| Formula | Symmetry | System | Method | Remark | Lowest principal value of the force dipole tensor at defect charge q = -2, Fermi level at the top of the valence band (positive when it dilates the crystal) [eV] | Intermediate principal value of the elastic dipole tensor (positive = expansive) for charge state -2, Fermi level at the VBM [eV] | P_max(q = -2, EF = E_VBM), largest eigenvalue of the elastic dipole tensor (positive = expansion) [eV] |
|---|---|---|---|---|---|---|---|
| o-HfO2 | Pca2_1, No. 29 | Ti_Hf, most stable geometry for each charge state | DFT (r2SCAN) | the supercell may bias an open shell's anisotropy; not checked against measurements | 0.4 | 6.8 | 8.4 |